First-principles data

| Crystal | Symmetry | Case | Method | Remark | Highest phonon wavenumber at q = 0 (without LO–TO splitting) [1/cm] |
|---|---|---|---|---|---|
| triclinic C5H5N3O | P-1 | - | HSE06+D3(BJ) | without LO-TO splitting | 3638 |
| PbZn2O3 | Immm | - | SevenNet-0 (machine-learned potential) | without LO-TO splitting | 476 |
| Mg3Cu4Al | I4/mmm | - | GGA-PBEsol | without LO-TO splitting | 314 |
| triclinic C16H10O4S10 | P-1 | under 2 GPa pressure | rVV10 | doubtful: the cell isn't fully relaxed; without LO-TO splitting | 3116 |